Calculations on Zn4ZrP2As2 (P4/mmm) with PBE (remark: doubtful: it includes the strain energy of another functional's geometry) yield a ΔE_f of -0.22 eV atom⁻¹. Calculations on Ti5NbN6 (P-3m1) (under uniaxial strain of +2.25% in the [1-100] direction) with GFN1-xTB (tight binding) yield an average volume per atom of 8.6 Å^3/atom. Calculations on FeCo2Pd (P4mm) with PBE yield a calculated bandgap of 0.00 eV. Calculations on ordered Ba0.5Sr0.5ZrO3 (P4/mmm) with PBEsol yield an average volume per atom of 14.4 Å^3/atom. With r2SCAN, we obtain for HfZrSiPd (Pm) a calculated bandgap of 0.00 eV. Calculations on In2S3 (R-3m) with PET-MAD-S 1.6+D3(BJ) (machine-learned potential) yield a lowest optical phonon frequency at Γ (imaginary shown as negative) of -97.44 cm-1. Calculations on Ba2Si (Fm-3m) with r2SCAN+D3(BJ) yield an average volume per atom of 42.4 Å^3/atom. Calculations on Hg (P6/mmm) (under uniaxial strain of +1.6% in the [0001] direction, other dimensions fixed) with LDA yield a mean carrier speed at the Fermi energy of 9.685 10⁵ m/s. With PBE+D3, we obtain for Zn3S2Se (P3m1) an average volume per atom of 20.7 Å^3/atom. With MACE-MPA-0 (machine-learned potential), we obtain for SnPbSi2O8 (Imm2) an average volume per atom of 10.9 Å^3/atom. Calculations on Ni4AgCoSn2 (R3m) with PET-OMat-S (machine-learned potential) yield an elastic stiffness constant C11 of 214.3 GPa, an elastic stiffness constant C12 of 120.5 GPa, an elastic stiffness constant C13 of 96.14 GPa, an elastic stiffness constant C33 of 211.8 GPa and an elastic stiffness constant C44 of 14.56 GPa. With PBE+D3(BJ), we obtain for ordered WReS3.5Se0.5 (P3m1) a DOS near E_F (about ±0.4 eV) of 0.387 states/eV per atom.